Sc-V-Zn compound Sc2VZn (space group #123), on the lattice of Sc2NbZn by optB86b-vdW => density of states N(E) averaged over approximately EF ± 0.2 eV 1.259 states/eV per atom
Hf-Sn compound Hf2Sn (space group #65), +2% biaxial strain in the (100) plane, other dimensions held by r²SCAN-L => density of states N(E) averaged over approximately EF ± 0.2 eV 0.725 states/eV per atom
TiV2Au (space group F-43m), on the lattice of TiV2Ir by vdW-DF-C09 => density of states N(E) averaged over approximately EF ± 0.2 eV 1.160 states/eV per atom, mean Fermi speed 2.379 10⁵ m/s
TaZr2S5Se (space group #156) by HSE06+D3(BJ) => density of states N(E) averaged over approximately EF ± 0.2 eV 0.249 states/eV per atom
V-Ag-Zn compound V2Ag3Zn (space group #123), on the lattice of V2Pt3Zn by optB88-vdW => density of states N(E) averaged over approximately EF ± 0.2 eV 0.960 states/eV per atom
Ti-Ir-Ni-Zn compound TiIrNiZn (space group #119) by LAK => density of states N(E) averaged over approximately EF ± 0.2 eV 0.345 states/eV per atom, mean Fermi speed 5.584 10⁵ m/s
zirconium hafnium aluminum carbide (ZrHf3Al2C2) (space group #156) by DFT (LDA) => density of states N(E) averaged over approximately EF ± 0.2 eV 0.321 states/eV per atom
Mo-Ir-Ni compound Mo2IrNi (space group #25) by r²SCAN+SOC => density of states N(E) averaged over approximately EF ± 0.2 eV 0.727 states/eV per atom, mean Fermi speed 3.995 10⁵ m/s